At the r2SCAN meta-GGA level, Al2N (aluminum nitride) (space group #31) shows a net magnetic moment μ of 0.00 μB/atom.
At the r2SCAN+U level, Cu2Co3O4 (space group Pc) shows a net magnetic moment μ of 0.00 μB/atom.
According to r2SCAN meta-GGA, WIr3Si4 (tungsten iridium silicide) (space group #26) has a net magnetic moment μ of 0.00 μB/atom.
According to r2SCAN meta-GGA, Mn3GeC (space group #221) has a net magnetic moment μ of 0.00 μB/atom.
At the r2SCAN meta-GGA level, MnBe3 intermetallic (space group #59) shows a net magnetic moment μ of 0.00 μB/atom.
At the r2SCAN meta-GGA level, MgFeCu2 intermetallic (space group #1) (remark: the magnetic order is undecided) shows a net magnetic moment μ of 0.67 μB/atom.
According to r2SCAN meta-GGA, BaIrTe3 (barium iridium telluride) (space group #7) has a net magnetic moment μ of 0.00 μB/atom.
According to r2SCAN+U, CuV2O5 (copper vanadium oxide) (space group #59) has a net magnetic moment μ of 0.00 μB/atom.
At the r2SCAN meta-GGA level, K14AgBiO4(PO4)4 (space group #1) shows a net magnetic moment μ of 0.00 μB/atom.
According to r2SCAN meta-GGA, Mg2Cr5C3 (magnesium chromium carbide) (space group #160) has a net magnetic moment μ of 0.20 μB/atom.
At the r2SCAN meta-GGA level, CuGaO (copper gallium oxide) (space group #11) shows a net magnetic moment μ of 0.00 μB/atom.
According to r2SCAN+U+rVV10, BiCoGeO5 (space group #14) has a net magnetic moment μ of 0.50 μB/atom.
At the r2SCAN+U level, La5Mo2O12 (space group C2) shows a net magnetic moment μ of 0.00 μB/atom.
At the r2SCAN meta-GGA level, Li2MnGa intermetallic (space group #216) shows a net magnetic moment μ of 1.00 μB/atom.
At the r2SCAN+rVV10 level, Th3CdAs2 (thorium cadmium arsenide) (space group #63) shows a net magnetic moment μ of 0.00 μB/atom.
At the r2SCAN meta-GGA level, CuZn2O3 (copper zinc oxide) (space group #10) (remark: the magnetic order is undecided) shows a net magnetic moment μ of 0.00 μB/atom.
At the r2SCAN meta-GGA level, TaWFe6 intermetallic (space group #166) shows a net magnetic moment μ of 1.70 μB/atom.
At the r2SCAN+rVV10 level, SnSF2 (space group I-4m2) shows a net magnetic moment μ of 0.00 μB/atom.
According to r2SCAN+rVV10, PdTe4 (palladium telluride) (space group #1) has a net magnetic moment μ of 0.00 μB/atom.
At the r2SCAN meta-GGA level, Ca3SiSe5 (space group Pnma) shows a net magnetic moment μ of 0.00 μB/atom.
At the r2SCAN meta-GGA level, Ca3CuOsO6 (calcium copper osmium oxide) (space group #167) shows a net magnetic moment μ of 0.00 μB/atom.
According to r2SCANh, Cr2V2O2(BO4)(PO4) (space group #5) has a net magnetic moment μ of 0.00 μB/atom.
According to r2SCAN+U, Cs3NaFe12O20 (cesium sodium iron oxide) (space group #202) has a net magnetic moment μ of 0.00 μB/atom.
According to r2SCAN meta-GGA, Hg5W18O54 (mercury tungsten oxide) (space group #189) has a net magnetic moment μ of 0.00 μB/atom.